DFT results

1. ZnCu₂Ta (P4/mmm, tetragonal): r²SCAN Drude plasma frequency 7.13 eV, rms band velocity at the Fermi level 6.50 ×10⁵ m/s, ρ_0λ product 6.86 ×10⁻¹⁶ Ω m², lowest Drude plasma frequency 6.05 eV, ħω_p (max) 7.61 eV, figure of merit ρλ along the optimal transport axis 6.02 ×10⁻¹⁶ Ω m²
2. U₂AgRb₃Se₆ (C2/m, monoclinic): r²SCAN+rVV10 Drude plasma frequency 0.37 eV, rms band velocity at the Fermi level 1.11 ×10⁵ m/s, ρ_0λ product 438 ×10⁻¹⁶ Ω m², lowest Drude plasma frequency 0.05 eV, ħω_p (max) 0.51 eV, figure of merit ρλ along the optimal transport axis 233 ×10⁻¹⁶ Ω m²
3. InIrTb (P-62m, hexagonal): r²SCAN Drude plasma frequency 3.20 eV, rms band velocity at the Fermi level 3.76 ×10⁵ m/s, ρ_0λ product 19.6 ×10⁻¹⁶ Ω m², lowest Drude plasma frequency 2.59 eV, ħω_p (max) 4.16 eV, figure of merit ρλ along the optimal transport axis 11.4 ×10⁻¹⁶ Ω m²
4. ScAg8In2 (C2/m): r²SCAN Drude plasma frequency 4.37 eV, rms band velocity at the Fermi level 6.25 ×10⁵ m/s, ρ_0λ product 17.4 ×10⁻¹⁶ Ω m², lowest Drude plasma frequency 3.75 eV, ħω_p (max) 4.77 eV, figure of merit ρλ along the optimal transport axis 15.2 ×10⁻¹⁶ Ω m²
5. Y2CuZn (P4/mmm): r²SCAN Drude plasma frequency 4.12 eV, rms band velocity at the Fermi level 4.52 ×10⁵ m/s, ρ_0λ product 13.6 ×10⁻¹⁶ Ω m², lowest Drude plasma frequency 3.95 eV, ħω_p (max) 4.21 eV, figure of merit ρλ along the optimal transport axis 13.3 ×10⁻¹⁶ Ω m²
6. ZnBa₂Ge (P2₁/m, monoclinic): r²SCAN Drude plasma frequency 0.86 eV, rms band velocity at the Fermi level 2.14 ×10⁵ m/s, ρ_0λ product 157 ×10⁻¹⁶ Ω m², lowest Drude plasma frequency 0.70 eV, ħω_p (max) 1.08 eV, figure of merit ρλ along the optimal transport axis 113 ×10⁻¹⁶ Ω m²
7. Sc2W4Zn3C3 (C2/c): r²SCAN Drude plasma frequency 2.60 eV, rms band velocity at the Fermi level 2.92 ×10⁵ m/s, ρ_0λ product 23.2 ×10⁻¹⁶ Ω m², lowest Drude plasma frequency 1.94 eV, ħω_p (max) 2.88 eV, figure of merit ρλ along the optimal transport axis 18.7 ×10⁻¹⁶ Ω m²
8. RhFe₂Sc₈ (C2/m, monoclinic): r²SCAN Drude plasma frequency 1.71 eV, rms band velocity at the Fermi level 1.75 ×10⁵ m/s, ρ_0λ product 31.8 ×10⁻¹⁶ Ω m², lowest Drude plasma frequency 1.42 eV, ħω_p (max) 1.86 eV, figure of merit ρλ along the optimal transport axis 26.2 ×10⁻¹⁶ Ω m²
9. RhPtTe₃ (R-3m, rhombohedral): r²SCAN+rVV10 Drude plasma frequency 4.56 eV, rms band velocity at the Fermi level 6.07 ×10⁵ m/s, ρ_0λ product 15.3 ×10⁻¹⁶ Ω m², lowest Drude plasma frequency 3.17 eV, ħω_p (max) 5.12 eV, figure of merit ρλ along the optimal transport axis 12.2 ×10⁻¹⁶ Ω m²
10. In₃Pd₂Sr (C2/m, monoclinic): r²SCAN Drude plasma frequency 4.00 eV, rms band velocity at the Fermi level 6.01 ×10⁵ m/s, ρ_0λ product 19.7 ×10⁻¹⁶ Ω m², lowest Drude plasma frequency 2.77 eV, ħω_p (max) 5.19 eV, figure of merit ρλ along the optimal transport axis 12.3 ×10⁻¹⁶ Ω m²
11. In₂AuLa₆ (P-62m, hexagonal): r²SCAN Drude plasma frequency 2.14 eV, rms band velocity at the Fermi level 2.32 ×10⁵ m/s, ρ_0λ product 28.6 ×10⁻¹⁶ Ω m², lowest Drude plasma frequency 1.58 eV, ħω_p (max) 2.95 eV, figure of merit ρλ along the optimal transport axis 16.9 ×10⁻¹⁶ Ω m²
12. SnAlLa (I4₁md, tetragonal): r²SCAN Drude plasma frequency 1.32 eV, rms band velocity at the Fermi level 3.97 ×10⁵ m/s, ρ_0λ product 124 ×10⁻¹⁶ Ω m², lowest Drude plasma frequency 1.21 eV, ħω_p (max) 1.37 eV, figure of merit ρλ along the optimal transport axis 118 ×10⁻¹⁶ Ω m²